Simulation summary

With DFT (PBE), we obtain for O incorporated on the N sublattice in Zr2AlN MAX phase (O doping level: 25%) an a of 3.234 Å, a unit-cell edge length c of 14.51 Å, an average distance from the dopant site to its 6 nearest neighbors of 2.324 Å and a per-atom volume change ΔV/V0 of -0.352 %.
Calculations on Si incorporated on the In sublattice (site 2 of 2) in In2GaAlN4 in I-4 (substitution level 1/8) with SevenNet-0+D3(BJ) (machine-learned potential) yield a substitution energy E_sub of -2.30 eV.
Calculations on an In2Ga2As3Sb(11-20) slab in R3m (6.4-Å-thick slab) with DFT (r2SCAN) yield an E_vac − E_CBM of 4.59 eV.
Calculations on a NaCoOTe(11-20) slab in R3m (4.9-Å-thick slab) with DFT (PBEsol) (remark: doubtful: the cells may differ in a second way, such as a distortion that only some of them made, so their differences needn't come from the stated change) yield an average nearest-neighbour interatomic distance of 2.113 Å, a film thickness measured between the outermost atomic centers of 4.934 Å and a closest atom–atom distance of 1.842 Å.
Calculations on a lithium indate(100) slab in I41/amd (4.3-Å-thick slab) with DFT (PBEsol) yield a γ_surf of 0.79 J/m2.
Calculations on a neutral Se vacancy (site 3 of 3) in Hf2Se3Te in P3m1 (24-atom cell) with PBE+D3(BJ) yield a mean outward displacement of first-shell atoms from the defect site of 0.028 Å and a maximum host-atom displacement of 0.030 Å.
With DFT (PBEsol), we obtain for B2 PdAl an a of 3.044 Å, a crystal density of 7.853 g cm⁻³, an average nearest-neighbour interatomic distance of 2.636 Å and a closest atom–atom distance of 2.636 Å. As measured, it has a = 3.036 Å (CsCl type, high-temperature form) and a density of 7.812 g/cm³ (cubic, phase stable above 1128 K, X-ray).
With DFT (PBEsol), we obtain for the (11-20) surface of GeSiCSn in P3m1 (5.6 Å film) a vacuum work function of 4.96 eV.